compound; symmetry; case; theory; cleavage energy Ecl [J m-2]
As1 O3 Sb1; P2₁/c, #14; 2D sheet, 3-layer stack; r2SCAN+D3(BJ); 0.39